Within r2SCAN+rVV10, AsH3 adsorbed on bare α-Al2O3(0001) (coverage 0.73 per nm², intact) is found to have a shortest As-Al bond length between adsorbate and surface of 2.56 angstrom and a largest Δd(As-H) on adsorption of -0.017 angstrom.